Calculated properties

Compound, System, Method, Remark, ¹⁷O C_Q [MHz]
amorphous oxide of In and Zn in the atomic ratio 1:5, "O atom (bonded to 4 Zn; 3.25 Å from the defect) at an O vacancy (charge 0; the missing O was bonded to 4 Zn; nearest metals Zn at 1.7 Å, Zn at 1.7 Å, Zn at 1.8 Å, Zn at 2.4 Å and Zn at 3.2 Å)", LAK on r2SCAN geometries, such values missed their lab check; a learned potential made the glass, -1.62
amorphous oxide of Ga and Zn in the atomic ratio 2:1, "O atom (bonded to 2 Ga and 1 Zn at 1.83 to 2.14 Å), no defects, quench #6", LAK on r2SCAN geometries, "such values missed their lab check; a learned potential made the glass; the sign means little, as η is near 1", 3.36
a-InGaZnO (In:Ga:Zn = 1:3:2), "O atom (bonded to 3 Ga and 1 Zn at 1.94 to 2.09 Å), no defects, quench #6", r2SCAN with semicore states, "such values missed their lab check; a learned potential made the glass; the sign means little, as η is near 1", -2.53
a-InGaZnO (In:Ga:Zn = 2:1:2), "O atom (bonded to 1 Ga and 2 Zn; to 1 Ga and 3 Zn without the defect; 3.22 Å from the defect) at an O vacancy holding two H (charge +2; as one H on metal and a hydroxyl; the missing O was bonded to 1 In, 1 Ga and 1 Zn; nearest metals Ga at 1.7 Å, In at 2.3 Å, Zn at 2.4 Å, In at 3.3 Å and Zn at 3.4 Å)", HSE06 on r2SCAN geometries, such values missed their lab check; a learned potential made the glass, -4.45